Calculated properties

Calculations on Sn on Si's site next to a vacancy of Si in diamond cubic Si in Fd-3m (charge -1, spin 1/2, about C2h symmetry, nucleus: Si with 4 Si at 2.35 to 2.36 Å, 3.9 Å from the atom with the most spin, mean of 4 alike) with DD-PBE0 on HSE06 geometries (remark: sensitive to the k-mesh; the isotropic part lacks core polarization) yield an isotropic ²⁹Si hyperfine coupling a of -6.56 MHz and an axial ²⁹Si hyperfine coupling b (A∥ = a + 2b) of -2.28 MHz.